In the lab, LuAlO3 (Pnma) shows a density of 8.3 g/cm³ (perovskite, single crystal, Ce-activated). lutetium orthoaluminate perovskite was studied in r2SCAN+rVV10, where its density equals 8.43 g/cm³, its energy above competing phases equals -8 meV/atom and its cohesive energy equals 7.06 eV/atom.

Within optB86b-vdW, MgB2C2 in R-3m, no. 166 is found to have a net moment of 0.00 μB per atom.

RuThGe2 in Pnma, no. 62 was studied in PBEsol, where its net moment equals 0.00 μB per atom.

BePt in P4/mmm, no. 123 was studied in PBE, where its net moment equals 0.00 μB per atom.

Within r²SCAN, the (103) face of Th2PdN2 in I4/mmm, no. 139 is found to have a surface energy of 0.82 J/m².

Within r2SCAN+rVV10, CdPtBa in P4/nmm, no. 129 is found to have an energy of formation of -0.64 eV per atom.

Within VASP (PBE, rigid bands), F|Ge2|F at +3% strain with 5×10¹² electrons per cm² is found to have a Stark shift of the gap of -12 meV.

Bi2SrO6 in P-31m, no. 162 was studied in r2SCAN+rVV10, where its density equals 7.03 g/cm³, its energy above competing phases equals 34 meV/atom and its cohesive energy equals 4.23 eV/atom.

CrSBr (chromium thiobromide) in Pmmn, no. 59 was studied in r2SCAN+rVV10, where its volume equals 22.2 Å³ per atom.

N2 bound to the (001) face of NaF strained by +1% was studied in CCSD(T) embedded in MP2 and periodic PBE-D3, where its binding energy equals 0.0829 eV.

Ba3BO3P in P6_3/mmc, no. 194 was studied in r²SCAN, where its net moment equals 0.00 μB per atom.

the VV⁰ defect with cap-site Ge and back-site Sn in cubic SiC strained by (+1.2%, −1%, +0.5%) was studied in VASP (PBE), where its zero-field splitting D equals 1535 MHz, its contact coupling a of ¹³C at C1 equals 70.8 MHz and its dipolar coupling b of ¹³C at C1 equals 19.2 MHz.